DFT results

[r²SCAN] VHfTaC3 (I4mm), (100) surface, 4.7 Å film: surface energy = 3.45 J/m²
[r²SCAN] tetragonal CrPd5Te (P4/mmm), S at the Te position (S_Te), substitution level 1/4 (remark: not the ground state): density of states within about 0.4 eV of the Fermi level = 0.780 states/eV per atom, spin polarisation near the Fermi level = 61.10 %, net spin moment of the cell = 15.66 μB, largest spin moment on one atom = 3.668 μB
[ωB97X] orthorhombic PtBr2I2 (Cmmm), Se at the I position (Se_I), substitution level 1/10: net spin moment of the cell = 1 μB, largest spin moment on one atom = 0.589 μB
[r²SCAN] monoclinic Ni7In3 (C2/m), (010) facet, 3.8 Å thick layer (remark: doubtful: the average over energy may be far from the value at the Fermi level itself, and can even change the other way): density of states within about 0.2 eV of the Fermi level = 1.196 states/eV per atom